Simulation summary

With PBEsol ΔSCF on HSE06 geometries, we obtain for an O atom (bonded to 3 Si at 1.71 to 1.87 Å; 2.3 Å from the defect's centre; 0.5 Å into the 4H-SiC from the interface) at a Si vacancy (charge +1; spin moment 1 μB; 2.2 Å into the 4H-SiC from the interface) in a stack of SiO2 on 4H-SiC(11-20) (remark: atoms' shifts narrowly missed their lab check; one small model of the interface; includes a wider rearrangement of the stack; atoms move off their sites; includes this model's interface dipole) an O 1s binding energy shift due to initial-state effects, relative to the line averaged over the interior of the amorphous SiO2 before the defect is introduced of 2.46 eV and a final-state contribution to the O 1s core-level shift relative to the mean line inside defect-free amorphous SiO2 of -1.27 eV. Calculations on substitutional Pb on the Se site in freestanding 2H-MoSe2 monolayer with r2SCAN+rVV10 yield a most stable charge state for E_F at midgap of 0.00 e. Calculations on sodium in place of an titanium atom in amorphous Ti38B25N37 (mean over sites) with DFT (r2SCAN) (remark: a learned potential made the glass) yield an atoms-in-molecules (AIM) charge on Na of 0.81 e, a volume of the Bader basin of Na of 6.9 Å³, a Na magmom of 0 Bohr magnetons and a distance from Na to its nearest neighbor of 2.17 Å. Calculations on the O_i–V_Zr complex in orthorhombic ZrSi (zirconium monosilicide) (#63) with DFT (PBEsol) (remark: not checked against measurements) yield a relative formation energy of O (most stable site = 0) under extreme Zr-rich conditions, at which a native defect forms at no energy cost of 6.68 eV, a relative formation energy of O (most stable site = 0) under extreme Si-rich conditions, at which a native defect forms at no energy cost of 0.65 eV and a formation energy relative to the most stable O site, at the midpoint of the chemical potential range of 2.79 eV. With HSE06 on r2SCAN geometries, we obtain for Zn2SnO4 (P4122) with Mo at 3.1×10²¹ cm⁻³ on 25% of Sn sites (periodic array of neutral dopants, at the undoped r2SCAN lattice, no spin-orbit coupling) (remark: not checked against measurements) a shift of the lowest majority-spin VBM-derived level upon doping of -0.118 eV, a spectral weight of the lowest level of the split valence band edge (majority spin) of 28 %, an energy of the second-lowest majority-spin VBM-derived level relative to the undoped VBM of 0.016 eV and a majority-spin spectral weight of the second-lowest VBM sublevel of 65 %. With HSE06 on r2SCAN geometries, we obtain for an O atom (bonded to 1 In and 2 Ga at 1.86 to 2.10 Å) in amorphous In-Ga-O with In:Ga = 1:2 (defect-free, quenched sample 7) (remark: such values missed their lab check; a learned potential made the glass) a ¹⁷O quadrupole coupling constant (C_Q) of 4.71 MHz. Calculations on an O atom (bonded to 3 In; 3.07 Å from the defect) at an O vacancy holding one H (charge -1; as H on metal; the missing O was bonded to 3 In; nearest metals In at 1.8 Å, In at 2.2 Å, In at 2.2 Å, In at 2.9 Å and In at 3.6 Å) in amorphous InGaZnO_x (In/Ga/Zn molar ratio 10/1/1) with LAK on r2SCAN geometries (remark: such values missed their lab check; a learned potential made the glass; it may ionize in a larger cell; metals trap two of the electrons, and in HSE06 such forms are almost never as stable as charge +1) yield a ¹⁷O quadrupole coupling constant (C_Q) of 3.50 MHz. With hybrid DFT (HSE06), we obtain for the point defect Cu_Ti in rutile titanium dioxide (#136) (net spin 4 μB at charge +1 and 3 μB at charge 0) (remark: the same atoms are lower as another defect; depends on the cell's size; the host itself traps this carrier about as well) an ε(0/+) − E_v of 0.40 eV and a donor ionization energy (0/+) of 3.02 eV. With rev-vdW-DF2, we obtain for atomic H adsorbed on Al-terminated NiAl(100) a net QTAIM charge on the adsorbate of -0.72 e, a work-function difference between the surface with and without the adsorbate, one adsorbate per 1.0 nm² of 0.15 eV and a highest harmonic wavenumber of the adsorbate of 1761 cm⁻¹. With hybrid DFT (HSE06), we obtain for V_In with added H near the a-HfO2/a-In2O3 interface (0.8 Å into the amorphous In2O3 from interface 1) (remark: one site in one model; the glass itself may hold the carrier; involves a charge at which the stack's own anions bond to each other; this method missed its lab check) a thermodynamic charge-state transition energy (+2/-1) measured from the valence band top of amorphous In2O3 of 1.38 eV and a thermodynamic charge-state transition energy (+2/-2) measured from the valence band top of amorphous In2O3 of 1.32 eV. With r2SCAN on HSE06 geometries, we obtain for La on Hf's site next to Lu on Hf's site in monoclinic HfO2 (P21/c) (charge -1, spin 1/2, about C1 symmetry, nucleus: O with 1 O at 2.13 Å, 3 Hf at 2.19 to 2.21 Å and 1 Lu at 2.47 Å, 2.13 Å from the atom with the most spin) (remark: this charge is never the stable one) a C_Q(¹⁷O) of -5.55 MHz and a net spin within the atom's Voronoi cell of 0.377 electrons. With r2SCAN+rVV10//rev-vdW-DF2, we obtain for adsorbed Al(C2H5)2 on the Al/Cu-terminated (001) facet of the η2 phase of CuAl (lattice parameters a > c > b) (remark: the same calculation in rev-vdW-DF2 missed its lab check) a formation energy (reference species: Al(s), CH4(g), H2(g)) of 2.10 eV. With DFT (r2SCAN), we obtain for H_i near the interfaces of the HfO2/SiO2/Si(001) stack (4.8 Å into the amorphous HfO2 from interface 2, the first interface of SiO2 with HfO2, bonded to 1 O at charge +1, bonded to 3 Hf at charge -1) (remark: one site in one model; one charge is only metastable; the H stays a proton, with its electrons on the stack's own atoms; the same calculation in HSE06 missed its lab check) a (+1/0) charge transition level above the Si VBM of 1.21 eV and a (0/-1) charge transition level above the Si VBM of -1.40 eV. Calculations on the point defect Mn_Zr in monoclinic zirconia (#14) (charge -1, spin 2, about C1 symmetry, nucleus: O with 3 Zr at 2.07 to 2.13 Å, 2.78 Å from the atom with the most spin) with DD-PBE0 on HSE06 geometries yield an isotropic part of the ¹⁷O hyperfine tensor of -1.84 MHz, an A_dip(¹⁷O) (A∥ = A_iso + 2A_dip) of -0.90 MHz, a C_Q(¹⁷O) of 1.91 MHz and a net spin within the atom's Voronoi cell of 0.013 electrons. Calculations on Si on Ga's site with added H near the interface of Al2SiO5 on GaN(0001) (3.5 Å into the GaN from interface 1, the Ga face, (0001), of GaN against Al2SiO5) with HISS (remark: one site in one model; the passivant doesn't stay bonded at the defect; the same calculation in HSE06 missed its lab check) yield an ε(+2/0) − E_VBM, GaN of 2.88 eV. Calculations on an O atom (bonded to 4 Zn at 1.90 to 2.02 Å) in amorphous In-Ga-Zn oxide (In:Ga:Zn = 1:1:2) (defect-free, quenched sample 8) with DFT (r2SCAN) (remark: such values missed their lab check; a learned potential made the glass) yield a ¹⁷O quadrupole coupling constant (C_Q) of 3.16 MHz and an EFG asymmetry parameter η of 0.65.